First-principles data

4H-silicon carbide (P63mc), Ti incorporated on the Si sublattice next to F incorporated on the C sublattice, 4H polytype, charge 0, spin 1/2, on the hexagonal site of Si and the quasi-cubic site of C, about Cs symmetry, nucleus: Si with 3 C at 1.86 to 1.93 Å, 2.88 Å from the atom with the most spin, mean of 2 alike | DFT-HSE06 (remark: the isotropic part lacks core polarization) | principal ²⁹Si hyperfine value (smallest in size) -46.9 MHz | principal ²⁹Si hyperfine value (middle in size) -49.0 MHz | principal ²⁹Si hyperfine value (largest in size) -82.2 MHz